Compound; Space group; Method; Volume per atom [Å^3/atom]
La₃₁Bi; #221; r2SCAN meta-GGA; 36